Simulation summary

Task: estimate the r2SCAN+rVV10 result for Mg₂In₄Se₃S₅ in Cm, No. 8.
Answer: magnetic moment per atom 0.0 Bohr magnetons per atom

Task: estimate the HSE06 result for MgSi₁₀C₁₀ in R3m, No. 160.
Answer: magnetic moment per atom 0.0 Bohr magnetons per atom

Task: estimate the r2SCAN+U result for WMoO6 in P21/c.
Answer: magnetic moment per atom 0.0 Bohr magnetons per atom

Q: What does r²SCAN give for Tl₂GeTe₃ in Pnma, No. 62?
A: The magnetic moment per atom is 0.0 Bohr magnetons per atom.